Simulation summary

| compound | space group | functional | result |
|---|---|---|---|
| Cs2CoO3 | Cmce | r2SCAN | atomic volume 21.7 Å³/atom |
| TiCr2Ni9 | I4/mmm | r2SCAN | largest local moment 2.41 Bohr magnetons; μ_0M_s 0.04 T; magnitude of the spin polarization at the Fermi level 11 %; lowest energy among non-FM spin configurations, referenced to FM -49 meV per magnetic atom |